According to optPBE-vdW, TiZrHfMg3N6 in No. 5 (remark: doubtful) has an electron effective mass of 0.42 electron masses.
At the MS0 level, PbGa2Te4 in Cccm shows an electron effective mass of 0.25 electron masses.
According to DFT (LDA), ordered GaSe0.75S1.25 in No. 1 has an electron effective mass of 0.28 electron masses.
At the mTASK level, In2Pb3O5Se in No. 123 shows an electron effective mass of 0.23 electron masses.